Th2O9P2(001) (Cmce, No. 64), terminated by O over P, from the bulk band edges by r2SCAN => electron affinity 3.38 eV
NbAlSr4O8 (P2_1/c, No. 14), Ni_Nb center by r2SCAN with HSE06 band edges => emission width at 300 K (hole capture at charge -2) 0.65 eV
zircon-type ZrSiO4, P_Si center by HSE06 (remark: some electrons of P_Si(-3) may be the host's own; shallow levels aren't counted) => lowest stable charge -3 e
CrGaCu2O4(01-11) (P-3m1, No. 164), terminated by half a layer of O over half a layer of CuO, half a layer of Ga, half a layer of CuO, half a layer of O and Cr by r2SCAN+U => outer atoms move out from slab middle (O) -0.01 Å
Nb2Ca4O9(001) (P2_1/c, No. 14), terminated by half a layer of O over CaO by r2SCAN => surface energy 1.39 J/m²
ThSrRb2S4 (P2/m, No. 10), F_S center, Wyckoff site 2m, x = 0.26, y = 0, z = 0.7 by r2SCAN+rVV10 with HSE06 band edges (remark: further charges may be stable) => zero phonon line (hole capture at charge 0) 2.87 eV, relaxation energy (hole capture at charge 0) 0.50 eV, mean phonon energy (hole capture at charge 0) 27 meV, lower bound on the Huang Rhys factor (hole capture at charge 0) 18.4, classical barrier to nonradiative capture (hole capture at charge 0) 2.80 eV, emission peak if radiative (hole capture at charge 0) 2.37 eV
Sr5P8 (C2/m), O on P's site, site 4i at 0.29 0 0.74, in the growth that favours it most by r2SCAN+rVV10 with HSE06 band edges => formation energy with Fermi level in mid gap 1.38 eV
Al2O3, In migration by the interstitial mechanism, corundum, charge +3 by RPA+ on HSE06's orbitals (remark: r2SCAN's value in the smaller cell, where this and the later corrections are taken, differs from the larger cell's by 0.22 eV; this method missed its lab check) => migration barrier (in all three dimensions) 3.47 eV
BaZn2P2O8 (P2_1/c, No. 14), Zn_i center by HSE06 (remark: further charges may be stable) => transition level above valence band (+2/0) 3.49 eV, transition level below conduction band (+2/0) 2.62 eV
half-Heusler GaPtTa, C_Ga center, in the growth regime where the defect forms most readily by r2SCAN with HSE06 band edges (remark: further charges may be stable) => formation energy with Fermi level in mid gap 5.50 eV
Pb3Zr5Sb(0001) (P6_3/mcm, No. 193), terminated by Zr3Pb3 over Zr2Sb and, on the other side, terminated by Zr2Sb over Zr3Pb3 by r2SCAN => mean surface energy 1.34 J/m², mean tensile surface stress averaged over directions 1.4 N/m
rock salt NaI, Na vacancy hopping, charge state -1 by r2SCAN => migration barrier (one hop, over the shortest distance, 4.57 Å) 0.52 eV
Fe2CuSr3O8(001) (Pmmm, No. 47), terminated by half a layer of CuO over O by r2SCAN => work function 5.13 eV
B3 MgSe, V_Mg center by HSE06 => transition level above valence band (0/-1) 1.36 eV, transition level below conduction band (0/-1) 2.30 eV, transition level above valence band (-1/-2) 1.72 eV, transition level below conduction band (-1/-2) 1.95 eV
Ag2PO3F (C2/c, No. 15), V_Ag center, crystallographic site 4a located at 0, 0, 0 by HSE06 (remark: further charges may be stable) => transition level above valence band (0/-1) 0.63 eV, transition level below conduction band (0/-1) 2.04 eV
YSbSe3 (P2_1/m, No. 11), Y_Sb center, in the growth regime where the defect forms most readily by r2SCAN+rVV10 with HSE06 band edges => formation energy with Fermi level at valence band top (charge 0) 0.07 eV
CdCsAsSe3 (P2_1/c, No. 14), V_Se center, at (0.21, 0.11, 0.47) on a 4e lattice site by r2SCAN+rVV10 with HSE06 band edges (remark: further charges may be stable) => transition level above valence band (+2/+1) 0.56 eV, transition level below conduction band (+2/+1) 2.27 eV, transition level above valence band (+1/0) 0.94 eV, transition level below conduction band (+1/0) 1.89 eV
NbN (Fm-3m), dilute Te solute by r2SCAN (remark: it replaces N) => heat of solution at saturation 6.49 eV, change of volume 23.5 Å³ per solute atom
Ti2O3(103) (Immm, No. 71), terminated by TiO over O, from the bulk band edges by r2SCAN+U => electron affinity 2.29 eV
Ta3LuO9(001) (P2_1/m, No. 11), terminated by 2 O over Lu, from the bulk band edges by r2SCAN => ionization energy 7.49 eV
Cu3Sb0.75Fe0.25S4 (I-42m, No. 121), random alloy by r2SCAN => mixing energy -1.0 meV/atom, interaction parameter -0.042 eV per shared site, net spin moment 0.10 μB/atom, density 4.66 g/cm³, volume above Vegard's law -0.1 %
V0.9Ti0.1O2 (Pnma, No. 62), random alloy by r2SCAN+U => mean sizes of spin moments in atomic spheres (V) 0.80 μB
monoclinic TiBa2O4, V_Ba center, at (0.31, 0.16, 0.07) on a 4e lattice site by r2SCAN with HSE06 band edges (remark: further charges may be stable) => emission width at 300 K (electron capture at charge -1) 0.70 eV
Mo2Ba5O10(010) (Cc, No. 9), terminated by half a layer of Ba4O2 over O by r2SCAN+U => tensile surface stress averaged over directions 0.6 N/m
Ti5BaO11 (P2_1/c, No. 14), F_O center, at (0.21, 0.57, 0.67) on a 4e lattice site by HSE06 (remark: further charges may be stable) => zero phonon line (hole capture at charge 0) 3.69 eV, relaxation energy (hole capture at charge 0) 1.18 eV, mean phonon energy (hole capture at charge 0) 78 meV, lower bound on the Huang Rhys factor (hole capture at charge 0) 15.1, classical barrier to nonradiative capture (hole capture at charge 0) 1.34 eV, emission peak if radiative (hole capture at charge 0) 2.51 eV
keatite (SiO2), (100) slab, terminated by O over Si and O by r2SCAN => outer atoms move out from slab middle (O) -0.09 Å
Si, Sn migration by the vacancy mechanism, diamond-cubic, on Si's site, paired with a vacancy of Si, charge -1, unpaired electrons: 1 by r2SCAN (remark: this method missed its lab check) => migration barrier (in all three dimensions) 1.46 eV
InCo2Y4Ge4(010) (C2/m, No. 12), terminated by InCo2Y4Ge4 over InCo2Y4Ge4 by r2SCAN => outer atoms move out from slab middle (Y) -0.02 Å, outer atoms move out from slab middle (Co) -0.21 Å, outer atoms move out from slab middle (In) -0.01 Å
C30H28CuN8O6S2 (P-1), (010) surface, ending in S over C, N, H (out of H2N), Cu, C, HN (out of H2N) and C, from the bulk band edges by r2SCAN+rVV10 => electron affinity 4.85 eV
SnZnF6 (R-3, No. 148), Zn_Sn center, in the growth regime where the defect forms most readily by r2SCAN with HSE06 band edges (remark: further charges may be stable) => formation energy with Fermi level at valence band top (charge -1) 4.42 eV, formation energy with Fermi level at valence band top (charge -2) 8.86 eV
AlGaCu2O4 (P-3m1, No. 164), Mg_Cu center by r2SCAN with HSE06 band edges => unpaired electrons (charge +1) 0.00, unpaired electrons (charge 0) 1
InSbS (C2/m, No. 12), O_S center, in the growth regime where the defect forms most readily by r2SCAN+rVV10 with HSE06 band edges => formation energy with Fermi level at valence band top (charge 0) 0.78 eV, formation energy with Fermi level at valence band top (charge -1) 2.29 eV, formation energy with Fermi level at valence band top (charge -2) 3.61 eV